Computed values

## β-trisilicon tetranitride (P6_3/m), P_Si-Mg_Si complex, charge state -1, C1 symmetry
PBEsol at r2SCAN's lattice results
remark: further local modes may be missing
minimum P-N bond distance at the defect site: 1.575 Å